Calculated properties

## orthorhombic MgO7Zn6 [Imm2]
PBE+D3(BJ) results
calculated smallest direct gap: 0.912 eV